First-principles data

r-TiO₂ (rutile phase), (101) film at +0.5% biaxial strain, space group P1
functional: DD-PBE0 on r²SCAN+rVV10 geometries
remark: not checked against measurements; its symmetry isn't settled
theoretical band gap: 3.0 eV

P21/c monoclinic phase of Hf₀.₅Zr₀.₅O₂ with Fe dopants at 12.5% of cation sites and charge-neutralizing O vacancies at 3.12% of sites, stress-free, one quasi-random Hf14Zr14Fe4O62 cell
functional: HSE06 on r²SCAN+rVV10 geometries
remark: not checked against measurements
theoretical band gap (counting any defect levels): 3.7 eV